DFT results

Ti$_{2}$CrRh (P4/mmm) by r²SCAN => magnetic Curie temperature 639 K, mean-field transition temperature T$_{MF}$ 827 K, asymptotic Curie temperature 827 K, bandwidth of spin-wave excitations 426 meV